{"formula": "Nb3 Ni1 Zn1", "sg": "#107", "case": "(110) surface, film thickness 7.0 Å", "xc": "GGA-PBE", "avg. NN distance rNN [Å]": 2.650, "film thickness (nucleus to nucleus) [Å]": 4.795, "minimum interatomic distance [Å]": 2.490}
{"formula": "Re1 S1 Te1", "sg": "#216", "case": "(001) surface, film thickness 5.1 Å", "xc": "GGA-PBE", "avg. NN distance rNN [Å]": 2.470, "film thickness (nucleus to nucleus) [Å]": 3.385, "minimum interatomic distance [Å]": 2.311}
{"formula": "C2 Hf2 O1 Ti1", "sg": "#139", "case": "(110) surface, film thickness 4.5 Å", "xc": "GGA-PBEsol", "avg. NN distance rNN [Å]": 2.145, "film thickness (nucleus to nucleus) [Å]": 2.308, "minimum interatomic distance [Å]": 2.062}
{"formula": "gamma-MgAgSb", "case": "(110) surface, film thickness 11.4 Å", "xc": "GGA-PBEsol", "avg. NN distance rNN [Å]": 2.752, "film thickness (nucleus to nucleus) [Å]": 9.462, "minimum interatomic distance [Å]": 2.649}
{"formula": "Ag1 In1 Te2", "sg": "#113", "case": "(100) surface, film thickness 14.7 Å", "xc": "GGA-PBE", "avg. NN distance rNN [Å]": 2.734, "film thickness (nucleus to nucleus) [Å]": 15.42, "minimum interatomic distance [Å]": 2.656}
{"formula": "Hg1 Mg1 Te3 Zn1", "sg": "#156", "case": "(11-20) surface, film thickness 11.2 Å", "xc": "GGA-PBEsol", "avg. NN distance rNN [Å]": 2.681, "film thickness (nucleus to nucleus) [Å]": 9.648, "minimum interatomic distance [Å]": 2.574}
{"formula": "Ga1 In1 S3", "sg": "#161", "case": "(11-20) surface, film thickness 9.5 Å", "xc": "GGA-PBEsol", "avg. NN distance rNN [Å]": 2.341, "film thickness (nucleus to nucleus) [Å]": 9.422, "minimum interatomic distance [Å]": 2.238}
{"formula": "InAl4P5", "sg": "R3m", "case": "(11-20) surface, 5.9 Å film", "xc": "GGA-PBEsol", "avg. NN distance rNN [Å]": 2.359, "film thickness (nucleus to nucleus) [Å]": 4.672, "minimum interatomic distance [Å]": 2.319}
{"formula": "Mg1 O2 Zn1", "sg": "#156", "case": "(11-20) surface, film thickness 8.2 Å", "xc": "GGA-PBEsol", "avg. NN distance rNN [Å]": 1.923, "film thickness (nucleus to nucleus) [Å]": 6.575, "minimum interatomic distance [Å]": 1.866}
{"formula": "O4 Ta1 Ti1", "sg": "#109", "case": "(110) surface, film thickness 4.8 Å", "xc": "GGA-PBE", "avg. NN distance rNN [Å]": 1.895, "film thickness (nucleus to nucleus) [Å]": 4.524, "minimum interatomic distance [Å]": 1.868}
{"formula": "Co1 Ti1", "case": "(110) film, ≈12 Å thick, Ti → Pt substitution at the outermost Ti sites", "xc": "GGA-PBEsol", "avg. NN distance rNN [Å]": 2.420, "geometric thickness (center to center of the outermost atoms) [Å]": 10.32, "nearest-neighbour distance from a substitution site to the rest of the slab [Å]": 2.546}
{"formula": "Cu3 Mg1", "sg": "#166", "case": "(11-20) surface, film thickness 4.1 Å", "xc": "GGA-PBEsol", "avg. NN distance rNN [Å]": 2.475, "film thickness (nucleus to nucleus) [Å]": 3.337, "minimum interatomic distance [Å]": 2.322}
{"formula": "Hg3B2O6", "sg": "R-3c", "case": "sheet, 1 layer", "xc": "PBE+D3(BJ)", "avg. NN distance rNN [Å]": 1.554, "geometric thickness (center to center of the outermost atoms) [Å]": 0.011, "a-axis lattice constant [Å]": 9.217}
{"formula": "Mo1 S2 Se2 Ta1", "sg": "#8", "case": "sheet, thickness of 2 layers", "xc": "PBE+D3(BJ)", "avg. NN distance rNN [Å]": 2.467, "geometric thickness (center to center of the outermost atoms) [Å]": 9.306, "mean spacing of neighbouring layers [Å]": 6.056}
{"formula": "half-Heusler TiNiSi", "case": "(110) surface, film thickness 5.9 Å", "xc": "GGA-PBEsol", "avg. NN distance rNN [Å]": 2.320, "film thickness (nucleus to nucleus) [Å]": 3.911, "minimum interatomic distance [Å]": 2.300}
{"formula": "S4 Sn1 V1", "sg": "#10", "case": "sheet, 1-layer", "xc": "PBE+D3(BJ)", "avg. NN distance rNN [Å]": 2.419, "geometric thickness (center to center of the outermost atoms) [Å]": 2.897, "a-axis lattice constant [Å]": 3.433, "lattice parameter b [Å]": 6.222}
{"formula": "La3 Mg1", "case": "(111) film, ≈12 Å thick, La → Y substitution at the outermost La sites", "xc": "GGA-PBEsol", "avg. NN distance rNN [Å]": 3.366, "geometric thickness (center to center of the outermost atoms) [Å]": 8.494, "nearest-neighbour distance from a substitution site to the rest of the slab [Å]": 3.343}
{"formula": "GaSb-I", "case": "(110) surface, film thickness 8.6 Å", "xc": "GGA-PBEsol", "avg. NN distance rNN [Å]": 2.639, "film thickness (nucleus to nucleus) [Å]": 7.083, "minimum interatomic distance [Å]": 2.627}
{"formula": "In3 P1 Sb2", "sg": "#119", "case": "(100) surface, film thickness 9.1 Å", "xc": "GGA-PBE", "avg. NN distance rNN [Å]": 2.716, "film thickness (nucleus to nucleus) [Å]": 7.538, "minimum interatomic distance [Å]": 2.551}
{"formula": "Sn1 Ti3", "sg": "#63", "case": "(001) surface, film thickness 4.7 Å", "xc": "GGA-PBE", "avg. NN distance rNN [Å]": 2.745, "film thickness (nucleus to nucleus) [Å]": 3.022, "minimum interatomic distance [Å]": 2.681}
{"formula": "C2 Hf1 Nb1", "sg": "#187", "case": "(11-20) surface, film thickness 9.6 Å", "xc": "r²SCAN", "avg. NN distance rNN [Å]": 2.177, "film thickness (nucleus to nucleus) [Å]": 8.023, "minimum interatomic distance [Å]": 2.066}
{"formula": "Al1 As3 Ga2", "sg": "#44", "case": "(100) surface, film thickness 4.0 Å", "xc": "GGA-PBEsol", "avg. NN distance rNN [Å]": 2.407, "film thickness (nucleus to nucleus) [Å]": 2.535, "minimum interatomic distance [Å]": 2.407}
{"formula": "Nb1 O4 Y1", "sg": "#13", "case": "(001) surface, film thickness 7.9 Å", "xc": "r²SCAN", "avg. NN distance rNN [Å]": 1.937, "film thickness (nucleus to nucleus) [Å]": 7.254, "minimum interatomic distance [Å]": 1.832}
{"formula": "Pd2Co3NiO6", "sg": "C2/m", "case": "(100) surface, 7.1 Å film", "xc": "GGA-PBE", "avg. NN distance rNN [Å]": 1.886, "film thickness (nucleus to nucleus) [Å]": 5.742, "minimum interatomic distance [Å]": 1.839}